Simulation summary

crystal	case	theory	remark	core-electron binding energy shift ΔCEBE of Ga 2p from the Ga mean in the defect-free film [eV]
a-InGaZnO4 at a low density of 5.53 g/cm³	Ga atom (neighbours O at 1.83, 1.84, 1.85 and 1.88 Å; nearest metal Ga at 3.06 Å; 2.33 Å from the defect) at interstitial H (charge +1; as a hydroxyl; nearest metals Ga at 2.3 Å, In at 2.8 Å, In at 2.9 Å, In at 3.2 Å and In at 3.3 Å)	LAK ΔSCF on r2SCAN geometries	not checked against measurements; a learned potential made the glass; without the cell's charged background, about 0.2 eV higher per unit of positive charge	0.24